First-principles data

With PBEsol, we obtain for a (100) surface slab of InBi (indium monobismuthide) (thickness ≈ 7 Å, P substituted for the outermost Bi) an E_vac − E_CBM of 4.4 eV.

Calculations on the (010) surface of Ga3AlN2P2 (Cm) (5.3 Å film) with HSE06@PBE yield an E_vac − E_CBM of 4.1 eV.